r2SCAN run on La2NiRhZn4 (Amm2) finished: nearest neighbours (Ni–Zn) = 2.53 Å, nearest neighbours (La–Rh) = 2.62 Å, nearest neighbours (Rh–Zn) = 2.62 Å, nearest neighbours (La–Ni) = 2.64 Å
r2SCAN run on Zr2AgLi3S6 (C2/m) finished: nearest neighbours (Zr–S) = 2.41 Å, nearest neighbours (Li–S) = 2.57 Å, nearest neighbours (Ag–S) = 2.72 Å
r2SCAN run on TlV2O13I3 (Ima2) finished: nearest neighbours (V–O) = 1.61 Å, nearest neighbours (I–O) = 1.79 Å, nearest neighbours (Tl–O) = 2.80 Å
r2SCAN run on Tl-2201 (CuBa2Tl2O6) (I4/mmm) finished: nearest neighbours (Cu–O) = 1.93 Å, nearest neighbours (Tl–O) = 1.99 Å, nearest neighbours (Ba–O) = 2.71 Å